DFT results

* AlN(101̄0) with 1 ML of NH₂ on Al and 1 ML of H on N (1 ML = one per top-layer atom of that element), adsorbed product of the step N-H* + AlMe3 → N-AlMe2* + CH4, surface concentration Γ = 1.08 nm⁻²: r²SCAN on r²SCAN+rVV10 geometries (remark: the product may have lower forms) shift of the vacuum level by the adsorbate (relative to the adsorbate-free surface) 0.25 eV
* wurtzite MgO with 8 Be for Mg in 16 formula units, one quasi-random cell, stress-free: DFT (LDA) (remark: not checked against measurements; the rock-salt cell is probably only metastable; the wurtzite cell's phonons weren't tested) energy relative to the rock-salt phase -159.6 meV per formula unit
* the gas-phase ion-pair formation e⁻ + SiH3(hfac) → SiH3⁺ + hfac⁻ + e⁻, hfac: hexafluoroacetylacetonato: B2GP-PLYP-D3(BJ)//ωB97X-D3(BJ) (remark: not checked against measurements) thermochemical threshold energy at 0 K 8.13 eV
* gaseous AlH(NMe3), name: hydrido(trimethylamine)aluminium: PBE0-D3(BJ)//ωB97X-D3(BJ) (remark: not checked against measurements; more diffuse functions might bind the anion more; the ion is at best metastable) anion vertical detachment energy (the anion is in loosely held pieces) 0.39 eV
* non-crystalline In–Ga–Zn oxide with [In]:[Ga]:[Zn] = 1:2:1, O atom (bonded to 3 Ga; 3.72 Å from the defect) at interstitial H (charge -1; as a hydroxyl; nearest metals Zn at 2.4 Å, Ga at 2.5 Å, Zn at 2.6 Å, Ga at 2.7 Å and Zn at 2.7 Å): HSE06 on r²SCAN geometries (remark: such values missed their lab check; a learned potential made the glass; it may ionize in a larger cell; metals trap two of the electrons, and in HSE06 such forms are almost never as stable as charge +1) quadrupole coupling C_Q of ¹⁷O 5.92 MHz
* the gas-phase abstraction Ru(CH3)Cp(CO)2 + H → Ru(CH2)Cp(CO)2 + H2: transition-state theory with Eckart tunneling on ωB97M-V//ωB97X-D3(BJ) (remark: not checked against measurements) log10 of the reaction probability per collision (100 °C, high-pressure limit) -5.4, log10 of the reaction probability per collision (200 °C, high-pressure limit) -4.8, log10 of the reaction probability per collision (300 °C, high-pressure limit) -4.3, log10 of the reaction probability per collision (400 °C, high-pressure limit) -4.0
* reaction CH* → C* + H* on Si-terminated MnP-type RhSi(011) (axes b < a < c): RPBE//rev-vdW-DF2 activation barrier from the adsorbed reactant 1.49 eV
* dimerized Ge(100) (2×1) fully covered by OH/H pairs, one per dimer, with the OH groups in line along one side of the row, C atom (in C9H24HfN3; bonded to 2 H, N and C; one of 3 alike) of the adsorbed product of the step O-H* + Hf(NEtMe)4 → O-Hf(NEtMe)3* + HNEtMe, surface concentration Γ = 0.78 nm⁻²: r²SCAN ΔSCF on r²SCAN+rVV10 geometries (remark: its lab check passed, but had no case like this; the product may have lower forms) core-level C 1s binding energy (from the vacuum level of the adsorbate-free surface, calibrated to one measured line) 290.26 eV
* ionization of [Ru(C₄H₅O₆)(H₂O)₄]²⁺ in water to H⁺ and the conjugate base [Ru(C₄H₄O₆)(H₂O)₄]⁺, ligand, in any protonation state: L-tartrate: PBE0-D3(BJ)/SMD//B3LYP-D4 with no outer waters and a literature proton hydration energy (remark: the same calculation in ωB97M-V/SMD missed its lab check; the method's mean absolute error on like measurements is 4.1 log units) pKa at 25 °C -4.7
* 3C-SiC, Be replacing C: DFT-HSE06 (remark: a charge may not be stable) zero phonon line (hole capture at charge 0) 1.23 eV, relaxation energy (hole capture at charge 0) 0.43 eV, mean phonon energy (hole capture at charge 0) 78 meV, lower bound on the Huang Rhys factor (hole capture at charge 0) 5.5, classical barrier to nonradiative capture (hole capture at charge 0) 0.37 eV, emission peak if radiative (hole capture at charge 0) 0.80 eV
* gas-phase ion-pair formation e⁻ + TeEtCl → TeCl⁻ + C2H5⁺ + e⁻: r²SCAN-D4//ωB97X-D3(BJ) (remark: not checked against measurements) thermochemical threshold energy at 0 K 8.02 eV
* clean GaN(101̄0) surface, C atom (bonded to 3 H and C) of intact adsorbed acetic acid, surface concentration Γ = 1.01 nm⁻²: HSE06 ΔSCF on r²SCAN+rVV10 geometries (remark: not checked against measurements; at best metastable, as a reacted form is lower) core-level C 1s binding-energy shift (relative to C bonded to 3 H and C in gaseous AcOH) -2.71 eV
* ZrF₂(OH)⁺ + F dissociation pathway of isolated ZrF₃(OH)⁺: ωB97M-V//ωB97X-D3(BJ) (remark: not checked against measurements) dissociation energy at 0 K 2.23 eV
* bare Mo(110), reaction C5H7N2* + H2 → IMe + H* at a full inhibitor layer of 1,3-dimethylimidazol-2-ylidene (bound by IMe → C5H7N2* + ½ H2; 2.6 per nm²), 1.54 nm² cell, gas at 10 Pa: transition-state theory on r²SCAN+rVV10 (remark: this method missed its lab check on layers' densities and losses; a lower path may exist; the loss may only thin the layer; the saddle may be that of another motion) log10 of the net rate per site in s⁻¹, ignoring competing reactions (150 °C) -22.2, log10 of the net rate per site in s⁻¹, ignoring competing reactions (250 °C) -14.0, log10 of the net rate per site in s⁻¹, ignoring competing reactions (350 °C) -9.0, log10 of the net rate per site in s⁻¹, ignoring competing reactions (450 °C) -6.3
* amorphous InGaZnO4 with 6.9 OH per nm², surface O atom (bonded to Zn and Ga, and to Si of the adsorbate; 0.5 Å below the adsorbate-free surface's top heavy atom) beside reacted trisilylamine (split into H8NSi3 (on O) and H (on Ga)), coverage 0.86 per nm²: PBEsol ΔSCF on r²SCAN+rVV10 geometries (remark: its lab check passed, but had no case like this; one small patch, and a learned potential made the glass; the surface is metastable, as it has a lower form; other products may be lower) core-level O 1s binding energy (from the vacuum level of the adsorbate-free surface, calibrated to one measured line) 536.13 eV, core-level O 1s binding-energy shift (relative to the substrate's own line) 1.48 eV
* Si, Ga–vacancy defect pair (Ga_Si–V_Si), charge 0, spin 1/2, about Cs symmetry, nucleus: Si with 4 Si at 2.36 Å, 5.91 Å from the atom with the most spin, mean of 2 alike: DFT-HSE06 (remark: the isotropic part lacks core polarization) principal ²⁹Si hyperfine value (smallest in size) -8.93 MHz, principal ²⁹Si hyperfine value (middle in size) -9.32 MHz, principal ²⁹Si hyperfine value (largest in size) -15.0 MHz
* (100)-oriented orthorhombic HfO₂ on amorphous SiO₂, O atom (bonded to 2 Si at 1.64 to 1.65 Å with an angle of 127°; 6.2 Å into the amorphous SiO2 from the interface) in a stack: HSE06 ΔSCF (remark: atoms' shifts narrowly missed their lab check; one small model of the interface; includes this model's interface dipole) core-level O 1s binding-energy shift (relative to the mean line inside the orthorhombic HfO2) 1.85 eV
* the gas-phase reaction TeMe(NCO) → TeMe + NCO: a collision-limit estimate on ωB97M-V//PBE0-D3(BJ) (remark: not checked against measurements; spin-orbit coupling is treated only roughly) log10 of an upper bound on the high-pressure rate constant in s⁻¹ (200 °C) -9.6, log10 of an upper bound on the high-pressure rate constant in s⁻¹ (300 °C) -4.9, log10 of an upper bound on the high-pressure rate constant in s⁻¹ (400 °C) -1.5
* the reaction C2* → 2 C* on Rh(111): r²SCAN+rVV10//rev-vdW-DF2 (remark: not checked against measurements; the slab's lower magnetic state isn't used) reaction energy (each species adsorbed separately) -0.90 eV
* ZrB₂ [P6/mmm, no. 191], AlB₂ structure, sheared on the (0001) plane in the [21̄1̄0] direction, all other stresses zero: DFT-r2SCAN (remark: this method missed its lab check; in r2SCAN an instability sets in before the peak) ideal shear strength (first peak of the true stress) 42.6 GPa, ratio of the ideal strength to the shear modulus 0.166
* attack of OH⁻, accompanied by N(CH₃)₄⁺, that cleaves the Si–Ge bond of Si(GeH₃)(OH)₂-GeH₃ (a molecular model of SiGe) in water, explicit solvation by 3 extra waters, 1 molar etchant in preassociated form, associative channel: LC-ωPBE-D3(BJ)/SMD//B3LYP-D4 (remark: this method missed its lab check; the change with temperature is unreliable; ωB97M-V's barriers for Ge and SiGe are far above those from measured etch rates) log10 of the Eyring rate per bond in s⁻¹ (80 °C, 1 mol/L of preassociated etchant) 4.5
* TiSi₂ [Fddd, no. 70], (113) surface plane, outer planes as cut: Ti/Si/Si/Si at depths of 0.0/0.2/0.8/1.0 Å, axes: 4.8 × 8.3 × 8.5 Å: r²SCAN+rVV10//rev-vdW-DF2 (remark: not checked against measurements) work function 3.8 eV [lab value: TiSi2 (Fddd): work function 3.95 eV]
* RP Ca₃Hf₂O₇, fully relaxed, space group Cmc2_1, axes of the ideal Ruddlesden-Popper cell with a ≤ b: r²SCAN+rVV10 lattice constant a 4.003 Å, lattice constant b 4.003 Å, lattice constant c 19.729 Å, volume per formula unit 158.04 Å³
* gas-phase reaction Hf(N(CH3)2)3Cp + cyclo[CH2SiH2CH2SiH2] → Hf(CH2SiH2CH2SiH2N(CH3)2)(N(CH3)2)2Cp, second reactant: a molecular model of a carbosilane ring of two Si; surface modeled: a low-k organosilicate: PW6B95-D3(BJ)//ωB97X-D3(BJ) (remark: not checked against measurements) reaction enthalpy at 298 K -66.2 kJ/mol
* a rearranged form of amorphous Al2O3 with OH, after adsorbing 5.4 HCl per nm², 1.11 nm² cell: r²SCAN+rVV10 (remark: a rebuilt layer, which a real surface needn't reach; one patch of a glass that a learned potential made) highest occupied level of the slab's upper half (relative to vacuum) -7.69 eV, lowest unoccupied level of the slab's upper half (relative to vacuum) -3.16 eV
* H₃PO₄-induced splitting of Al(OH)₂(H₂O)-SbH₂ (AlSb model cluster) at its Al–Sb bond under aqueous conditions, 3 additional explicit waters, etchant concentration 1 mol/L, via initial coordination of the entering group to the metal: r²SCAN-D4/SMD//B3LYP-D4 (remark: this method missed its lab check; the metal has fewer neighbors than in many solids, so may react far more easily than its film; the metal may hold too few waters; ωB97M-V's barriers on metals are below measured ones) Gibbs energy barrier at 25 °C (largest rise from the reactants or any minimum reached first) 37.9 kJ/mol, log10 of the Eyring rate per bond in s⁻¹ (25 °C, 1 mol/L of etchant) 6.1
* MFM capacitor at V = 0 (film: Pca21 Hf₀.₅Zr₀.₅O₂ (001), both electrodes: Mo (110)), 8 cation planes thick, ordered alloy, bcc Mo strained to fit the film, abrupt single-domain model, polarization counted from cubic fluorite, with 1/2 O removed and 1/2 N added for each outermost cation at its top interface, polarized toward the top interface: r²SCAN+rVV10 (remark: not checked against measurements) shift of the top interface's electron barrier from the stoichiometric interface's -0.07 eV
* the gas-phase ligand exchange BCl3 + SiH2I2 → BCl2I + SiH2ClI: PW6B95-D3(BJ)//ωB97X-D3(BJ) (remark: not checked against measurements) activation enthalpy at 298 K (from separated reactants, singlet path) 114.8 kJ/mol
* H₂SO₄-induced splitting of Si(OSiH₃)₂(OH)-OSiH₃ (SiO₂ model cluster) at its Si–O bond under aqueous conditions, explicit solvation by 3 extra waters, 1 molar etchant in preassociated form, associative channel: ωB97M-V/C-PCM//B3LYP-D4 (remark: this method missed its lab check; in ωB97M-V/SMD it lies below a neighboring minimum, so is no barrier from that side) Gibbs energy of the second transition state relative to the separated reactants (Si-O breaks, 25 °C) 65.6 kJ/mol
* clean TiC(100) surface, reaction MoO2Cl2 → MoO2Cl* + Cl*, A = 1.21 nm² per cell: RPBE//r²SCAN+rVV10 (remark: r2SCAN+rVV10 missed its lab check on barriers; the saddle may be that of another motion) activation barrier (from the adsorbed state) 0.79 eV, transition-state energy (relative to the separated reactants) -0.65 eV
* GeAsSe [Pnna, no. 52], interstitial P atom: G0W0@r²SCAN + r²SCAN+rVV10 relaxation energies (remark: a lower state may be missing; a charge may not be stable; not converged with the cell's size; not checked against measurements) transition level above valence band (+1/0) 0.86 eV
* cation-codoped polar orthorhombic ZrO₂ containing Lu (12.5% of cation sites) and Nb (12.5% of cation sites), mechanically free, single SQS configuration Zr₂₄Lu₄Nb₄O₆₄, uniform polarization flip, spacer layers turn polar and polar layers turn into spacers: HSE06 on r²SCAN+rVV10 geometries (remark: not checked against measurements; may be too low, as this method's own top may lie elsewhere; another path to the same state is lower) switching barrier 26.0 meV per formula unit